Calculations on (H5O2)(BF4) (P21/c) with r²SCAN+rVV10 yield an electrons per atom (filled shells, H 1s) of 0.4, a band centre from the valence band top (filled shells, H 1s) of -6.31 eV, an electrons per atom (filled shells, B 2p) of 0.8, a band centre from the valence band top (filled shells, B 2p) of -4.62 eV, an electrons per atom (filled shells, O 2p) of 5.0 and a band centre from the valence band top (filled shells, O 2p) of -3.34 eV.